CsHoSiS<sub>4</sub> (#19) by r2SCAN and r2SCAN+rVV10 (remark: signs depend on the cell's orientation) => Pockels coefficient (r52) 0.70 pm/V, Pockels coefficient (r63) 0.30 pm/V, Pockels coefficient (r41) 0.25 pm/V
Sr3Ca3As4P2 (P-62m) by r2SCAN and r2SCAN+rVV10 (remark: signs depend on the cell's orientation) => Pockels coefficient (r11) -0.31 pm/V